When non-crystalline As-Se-Sb (36 at.% Se and 18 at.% Sb, balance As) is calculated with r2SCAN with HSE06's shift (remark: a learned potential made the glass), the n at 1550 nm is 3.612.